At the GGA-PBEsol level, H-type La2Si2O7 [P-1] (-1.6% uniaxial strain along [010]) shows an energy relative to the unstrained cell of 1.579 meV/atom and a uniaxial stress, positive in tension of -2.487 GPa.